Calculated properties

Formula; Theory; d(Ti_ads–N_surf), shortest [Å]; Shortest Ti_ads–Ti_surf distance [Å]; d(O_ads–Ti_surf), shortest [Å]; d(C_ads–Ti_surf), shortest [Å]; d_max(C-C) within the adsorbate [Å]; Longest Ti-O bond length in the adsorbate [Å]
Ti(CH3CH(CH3)O)(CH3C(CH3)O) adsorbed on N/Ti-terminated TiN(100); rev-vdW-DF2; 1.97; 2.92; 2.14; 2.50; 1.53; 1.92